At the r2SCAN+rVV10 level, the reaction Se-Se + HF → Se-F + H-Se of one molecule with one Se-Se bond in vitreous As2Se3 (one 2.35 Å site chosen for a low transition-state energy, attacked Se having 1 Se and 1 As nearest neighbours, leaving Se having 1 Se and 1 As, at an angle of 92° to the bond) (remark: a learned potential made the glass; the attacked bond doesn't fully break) shows a calculated gap of the cell at Γ (in the product) of 1.37 eV.
At the PBE0-D3(BJ) on r2SCAN+rVV10 geometries level, the reaction Ge-O + HCl → Ge-Cl + H-O of one molecule with one Ge-O bond in amorphous GeO2 (at one 1.74 Å bond picked as typical, with the attacked Ge bonded to 4 O, and the leaving O to 2 Ge at an angle of 126° to the bond) (remark: a learned potential made the glass; the attacked bond doesn't fully break) shows a calculated gap of the cell at Γ (in the product) of 4.99 eV.